We ran r²SCAN on Ca3ZnAl4 (space group Pmmn) and found that its average Bader volume per Ca atom is 16.3 Å³, its average Bader volume per Zn atom is 28.9 Å³ and its average Bader volume per Al atom is 29.9 Å³.

When Zr6Zn23 (space group No. 225) is calculated with r²SCAN, the average Bader volume per Zr atom is 17.1 Å³ and the average Bader volume per Zn atom is 15.1 Å³.

When Rb3PbPu3S8 (space group No. 166) is calculated with r2SCAN+rVV10, the average Bader volume per Rb atom is 28.8 Å³, the average Bader volume per Pb atom is 24.4 Å³, the average Bader volume per Pu atom is 19.6 Å³ and the average Bader volume per S atom is 32.9 Å³.

When La2MnNiSi4 (space group No. 38) is calculated with r²SCAN, the average Bader volume per La atom is 21.3 Å³, the average Bader volume per Mn atom is 13.3 Å³, the average Bader volume per Ni atom is 15.0 Å³ and the average Bader volume per Si atom is 19.9 Å³.

When C15H14N2OSe (space group No. 2) is calculated with r2SCAN+rVV10, the average Bader volume per C atom is 10.1 Å³, the average Bader volume per H atom is 6.4 Å³, the average Bader volume per O atom is 15.6 Å³, the average Bader volume per N atom is 10.8 Å³ and the average Bader volume per Se atom is 38.0 Å³.

We ran r²SCAN on FeCo2Pt8 (space group No. 12) and found that its average Bader volume per Fe atom is 9.5 Å³, its average Bader volume per Co atom is 9.9 Å³ and its average Bader volume per Pt atom is 16.2 Å³.

We ran r²SCAN on La2NiCu3Sn4 (space group No. 115) and found that its average Bader volume per La atom is 23.3 Å³, its average Bader volume per Ni atom is 16.8 Å³, its average Bader volume per Cu atom is 16.9 Å³ and its average Bader volume per Sn atom is 24.5 Å³.

When HfTi2Ru3 (space group No. 123) is calculated with r²SCAN, the average Bader volume per Hf atom is 12.4 Å³, the average Bader volume per Ti atom is 9.3 Å³ and the average Bader volume per Ru atom is 20.1 Å³.

We ran r²SCAN on MgSc2Zr3N6 (space group No. 12) and found that its average Bader volume per Mg atom is 4.9 Å³, its average Bader volume per Sc atom is 8.9 Å³, its average Bader volume per Zr atom is 10.9 Å³ and its average Bader volume per N atom is 14.0 Å³.

When Sr6SbAs2P (space group P21/c) is calculated with r2SCAN+rVV10, the average Bader volume per Sr atom is 23.6 Å³, the average Bader volume per Sb atom is 63.6 Å³, the average Bader volume per As atom is 56.0 Å³ and the average Bader volume per P atom is 48.0 Å³.

We ran r²SCAN on Sc5ZrZn6 (space group Cmmm) and found that its average Bader volume per Sc atom is 12.2 Å³, its average Bader volume per Zr atom is 17.9 Å³ and its average Bader volume per Zn atom is 23.7 Å³.

When NaSr3Gd(PO4)3F (space group No. 147) is calculated with r²SCAN, the average Bader volume per Na atom is 8.8 Å³, the average Bader volume per Sr atom is 16.7 Å³, the average Bader volume per Gd atom is 13.8 Å³, the average Bader volume per P atom is 2.8 Å³, the average Bader volume per O atom is 15.3 Å³ and the average Bader volume per F atom is 17.2 Å³.